First-principles data

Crystal & Space group & System & Theory & Remark & Result \\
\hline
reaction SbBr2(NH2)(g) + e⁻ → SbBr2⁻(g) + NH2(g) & - & - & B2GP-PLYP-D3(BJ)//ωB97X-D3(BJ) & not checked against measurements; a ground state's spin is unsure & 0 K thermochemical threshold energy 0.80 eV \\
gas-phase dissociative electron attachment e⁻ + TaCl4(OtBu) → TaCl3(OtBu)⁻ + Cl & - & - & B2GP-PLYP-D3(BJ)//ωB97X-D3(BJ) & not checked against measurements & 0 K thermochemical threshold energy 2.63 eV \\
hydroxyl-terminated α-Al2O3(0001) (15.3 μ-OH/nm²) & - & gain peak (mostly the O-H stretch of hydrogen-bonded OH bonded to two Al; the highest in wavenumber of 3 such) in the infrared difference spectrum (after less before, reacting groups only, field normal to the surface, 20 cm-1 line width) of the step O-H* + MoF6 → O-MoF5* + HF, simulation cell of 1.4 nm² & r2SCAN+rVV10 & such values missed their lab check in r2SCAN+rVV10; the product may have lower forms & ω_harm 3831 1/cm \\
clean C(100)-(2×1) surface of diamond, with symmetric dimers, after uptake of 19.8 H atoms/nm² & - & cell area 1.01 nm² & r2SCAN+rVV10 & a rebuilt layer, which a real surface needn't reach; r2SCAN+rVV10's magnetism here may be an artefact & q_H from Bader charge analysis, averaged over added H with 1 C in the first coordination shell -0.03 e; mean H-C bond length for added hydrogen bonded to 1 C 1.086 Å \\
alpha-quartz O2Si & P3221, No. 154 & (Hf_Si–P_Si) defect complex, charge +1, atom: Hf with 4 O at 1.90 to 2.00 Å, part of the defect & DFT (r2SCAN) & - & ground-state Bader charge of Hf 2.60 e \\
pristine W(110) & - & reaction MoCp2H2 → MoH(C5H5)2* + H* (MoCp2H2 = bis(cyclopentadienyl)dihydridomolybdenum) at a full inhibitor layer of acetylacetone (enol) (bound by Hacac → C5H7O2* + ½ H2; 2.7 per nm²), supercell area 1.48 nm², p_gas = 10 Pa & transition-state theory on r2SCAN+rVV10 & not checked against measurements; a higher saddle may lie on the way; assumes that the H is carried off; from a constrained structure, not a true saddle; other bonds change too; the inhibitors move aside, over an unknown barrier; the top may be a constrained point on the way into the layer; with estimated vibrations & log10(r_net / s⁻¹) per site at 150 °C, competing reactions neglected -27.1; log10(r_net / s⁻¹) per site at 250 °C, competing reactions neglected -22.2; log10(r_net / s⁻¹) per site at 350 °C, competing reactions neglected -18.8 \\
the gas-phase reaction Zn(nPr)2 → Zn(nPr) + nPr & - & - & PBE0-D3(BJ) & - & reactant Zn-C distance to the leaving group 1.944 Å; sum of Wiberg-Mayer bond orders to the leaving ligand 0.54; reciprocal of the compliance constant of the bond that breaks 214 N/m; atoms-in-molecules (AIM) charge on the leaving ligand in the reactant -0.40 e; unrelaxed electronic dissociation energy 322 kJ mol⁻¹ \\
gas-phase dissociative electron attachment e⁻ + ZnMe(NC4H8) → ZnMe + NC4H8⁻ & - & ligand: pyrrolidino & ωB97M-V//ωB97X-D3(BJ) & not checked against measurements & 0 K thermochemical threshold energy 2.42 eV \\
Ge3LuNi & Cmmm, No. 65 & DFT-r2SCAN optimised structure, c_0 < a_0 < b_0 & r2SCAN + spin-orbit coupling & - & resistivity–mean free path product for transport along a, constant-λ approximation 15.3 ×10⁻¹⁶ Ω m²; product of bulk resistivity and electron mean free path for current along b, with constant mean free path 54.4 ×10⁻¹⁶ Ω m²; ρλ along the c axis at constant λ 16.4 ×10⁻¹⁶ Ω m²; product of bulk resistivity and electron mean free path ρ_0λ (constant λ, conductivity averaged over directions) 20.7 ×10⁻¹⁶ Ω m² \\
gas-phase reaction Al(iPr)3 + NH3 → Al(iPr)2(NH2) + C3H8 & - & - & transition-state theory on r2SCAN-D4//PBE0-D3(BJ) & not checked against measurements; the barrier from the reactants' complex may be much higher & log10 of the rate per molecule in s⁻¹ at a co-reactant partial pressure of 100 Pa and 200 °C 3.3; log10 of the rate per molecule in s⁻¹ at a co-reactant partial pressure of 100 Pa and 300 °C 3.0; log10 of the rate per molecule in s⁻¹ at a co-reactant partial pressure of 100 Pa and 400 °C 2.9 \\
O vacancy near the interface of HfO2/SiO2 on the (110) surface of Si & - & 1.0 Å into the amorphous SiO2 from interface 2, the first interface of SiO2 with HfO2, at a site bonded to 2 Hf + 1 Si & HISS & one site in one model; includes a wider rearrangement of the stack; the same calculation in HSE06 missed its lab check & effective correlation energy U_eff at charge state +1 -0.53 eV \\
orthorhombic Hf0.5Zr0.5O2(100)/amorphous SiO2 stack & - & Si atom (bonded to 4 O at 1.60 to 1.68 Å; 2.3 Å from the defect's centre; 2.9 Å into the amorphous SiO2 from the interface) at an O vacancy (charge +2; 4.6 Å into the amorphous SiO2 from the interface) in a stack & hybrid DFT (HSE06) & one small model of the interface; the alloy is an ordered stand-in; atoms move off their sites & ground-state Si partial charge from intrinsic atomic orbitals 1.84 e \\
SiO2 on Si0.75Ge0.25(001) strained to Si & - & Si dangling bond (backed by two Si and one Ge, a centre of the Pb family) near the interface, 0.9 Å into the Si0.75Ge0.25 from interface 1, total charge -1, reaction: Si-H + H in a bond of the channel → bare Si + H2 & DFT (r2SCAN) & one path at one site in one model; the bonds that change differ from those named; the products have a lower arrangement; only H's modes are counted; the same calculation in HSE06 missed its lab check & zero-point energy correction to the forward activation energy, with hydrogen -0.107 eV; zero-point energy correction to the forward activation energy, with deuterium -0.076 eV; zero-point contribution to the barrier of the back reaction with hydrogen -0.057 eV; zero-point vibrational energy correction to the reverse activation barrier, deuterium isotope -0.041 eV; change in reaction energy due to zero-point energy, for hydrogen -0.050 eV; reaction ZPE change, products minus reactants, with D -0.035 eV \\
bare RuAl(110) & - & Cl atom (bonded to Al and 2 Ru of the surface; one of 2 alike) of reacted WCl5 (split into Cl3W (on Al and Ru) and 2 × Cl (on Al and Ru)), coverage 1.00 per nm² & r2SCAN on r2SCAN+rVV10 geometries & other products may be lower & Bader charge on Cl in the ground state -0.64 e; QTAIM charge of Cl in the presence of the core hole, including the hole's charge -0.11 e; number of electrons gained by the adsorbate on core-hole formation from Bader analysis, which overestimates the charge transfer 0.57 \\
O at the Σ9 (221)[1-10] symmetric tilt grain boundary in fcc Rh & - & most stable site, one solute atom per 0.87 nm² & DFT (r2SCAN) & - & smallest O-Rh spacing around the O solute 2.04 Å; QTAIM charge of the O solute -0.88 e; V_Vor(O solute) 11.0 Å^3 \\
H-terminated Si(100)-(2×1), one H per surface dimer atom & - & reaction Si-H* + MoO2Cl2 → Si-MoO2Cl* + HCl at a full inhibitor layer of butylphosphonic acid (bound by BuPO3H2 + H* → PC4H10O3* + H2; 5.1 per nm²), less one molecule per cell,, supercell area 1.18 nm², p_gas = 10 Pa & transition-state theory on HSE06-D3(BJ)//r2SCAN+rVV10 & not checked against measurements; a higher saddle may lie on the way; from a constrained structure, not a true saddle; the separated products may be too high; the true top may be higher; with estimated vibrations & log10(r_net / s⁻¹) per site at 250 °C, competing reactions neglected -19.0; log10(r_net / s⁻¹) per site at 400 °C, competing reactions neglected -14.7; log10(r_net / s⁻¹) per site at 550 °C, competing reactions neglected -11.9 \\